* tetragonal PtCr$_2$WC (P4/mmm), -0.5% biaxial strain in the (001) plane: PBEsol+SOC DOS near E$_F$ (about ±0.4 eV) 0.920 states/eV per atom, largest on-site spin moment 1.159 μ_B, largest magnitude of the atomic orbital moment μ$_L$ 0.006 μ_B
* cubic AsSb (Fm$\bar{3}$m): HSE06+D3(BJ) (remark: doubtful: the k-mesh, or the interpolation on it, may be too coarse) DOS near E$_F$ (about ±0.2 eV) 0.184 states/eV per atom, average Fermi velocity 7.064 10⁵ m/s
* Ca2Zn4AlSi3 (C222): DFT (PBEsol) volumetric mass density 4.252 g/cm³, average nearest-neighbor distance ⟨d$_{NN}$⟩ 2.586 angstrom, cell length b 10.95 angstrom, mean bond length between the Si site and its 8 nearest neighbours 2.682 angstrom
* Nb8Sn3AuC4 (Imm2): HSE06 hybrid DFT theoretical E$_{gap}$ 0.00 eV
* tetragonal Ni$_4$Pt$_2$PdFe (P$\bar{4}$m2), at 6 GPa: mBEEF magnetization M 0.92 Bohr magnetons per atom
* orthorhombic Pd$_8$TaZr (Cmmm): RPA@r2SCAN ΔE$_f$ -0.23 eV/atom
* In4GaAlSb6 (Cm): r2SCAN meta-GGA volumetric mass density 5.373 g/cm³, average nearest-neighbor distance ⟨d$_{NN}$⟩ 2.759 angstrom, unit-cell parameter a 19.80 angstrom, cell length b 4.541 angstrom, lattice constant c 9.083 angstrom, lattice parameter β (conventional cell) 103.3 deg
* cubic Cu$_4$I$_3$Cl (P$\bar{4}$3m), -0.5% biaxial strain in the (001) plane: GFN1-xTB (tight binding) harmonic average of the effective mass of holes over crystal directions 1.091 mₑ, E(ε) − E(0) 0.208 meV/atom, average in-plane stress (tensile positive) -0.245 GPa
* TiWMoCo (Imm2), on the lattice of TiNbMoCo: SOGGA11 magnetization M 0.20 Bohr magnetons per atom
* orthorhombic Rb$_3$KI$_4$ (Cmmm): HSE06 hybrid DFT ΔE$_f$ -1.70 eV/atom
* triclinic C$_{10}$H$_{12}$Br$_2$CuN$_4$O$_2$ (P$\bar{1}$), at 2 GPa: r2SCAN+D3(BJ) (remark: without LO-TO splitting) top zone-centre optical mode 3239 cm-1
* cubic Mo$_5$MgSe$_8$ (F$\bar{4}$3m): DFT (PBEsol) G$_{VRH}$ 23.98 GPa, polycrystalline Young's modulus (Hill) 67.12 GPa, stiffness matrix element C11 144.0 GPa, stiffness matrix element C12 94.91 GPa, stiffness matrix element C44 23.61 GPa, Poisson's ratio ν$_H$ in the Hill approximation 0.400
* orthorhombic Pd$_3$AgNb$_6$ (Amm2): DFT (PBEsol) (remark: without LO-TO splitting) top zone-centre optical mode 238 cm-1
* hexagonal NiLa$_2$Si$_3$ (P$\bar{6}$2m): DFT (PBEsol) ΔE$_f$ -0.72 eV/atom
* cubic HgBe$_3$S$_4$ (P$\bar{4}$3m): PBEsol+D3(BJ) volume 16.3 A^3/atom
* rhombohedral PtSrBr$_6$ (R$\bar{3}$): AM05 stiffness matrix element C13 21.79 GPa, stiffness matrix element C33 48.02 GPa, stiffness matrix element C44 10.70 GPa, Poisson's ratio ν$_H$ in the Hill approximation 0.365, longitudinal wave speed c$_L$ in a polycrystal 2.734 km s⁻¹, transverse wave speed c$_T$ in a polycrystalline solid 1.261 km s⁻¹